Computed values

formula & space group & case & theory & remark & result \\
\hline
Y2CSe & P63/mmc & Sb substituting for Se, 1 in 8 & WC & - & theoretical gap between filled and empty levels 0.000 eV \\
NaCl-type magnesium selenide & - & - & DFT (r2SCAN) & - & volume 20 Å³/atom \\
monoclinic Hg2S6SeZn5 & Cm, no. 8 & N_S defect (site 1 of 6), with 16.7% nitrogen & PBEsol+D3(BJ) & doubtful & net spin moment of the cell 0.185 μB; largest spin moment on one atom 0.061 μB \\
hexagonal magnesium platinum palladium germanide (Mg4PtPdGe2) & P-6m2, no. 187 & (11-20) facet, 8.8 Å thick film & r2SCAN+SOC & doubtful: it includes the strain energy of another functional's geometry & surface energy 0.9 J/m2 \\
La6BiSb3Te2 & P-1 & - & HISS & - & density of states within about 0.4 eV of the Fermi level 0.298 states/eV per atom \\
orthorhombic francium thallium fluoride (FrTl2F7) & Cmmm, no. 65 & neutral Vac_F defect (2-fold site), 30-site supercell & DFT (r2SCAN) & - & mean outward shift of the defect site's first shell of neighbours 0.375 Å; largest shift of a host atom 0.511 Å \\
tetragonal Au-Cu-In compound AuCuIn (001) & I4/mmm, no. 139 & 6.8 Å thick film & vdW-DF-cx & - & work function 4.2 eV \\
monoclinic As2BiCd2Ge2P & C2, no. 5 & - & DFT (PBEsol) & - & mean distance from As to its 4 nearest neighbours 2.562 Å; mean distance from Bi to its 4 nearest neighbours 2.783 Å \\